Simulation summary

formula	functional	misfit strain for the best simple symmetry-preserving match to Ni(111) [%]
quaternary Heusler MnCoNiSn	r2SCAN	0.3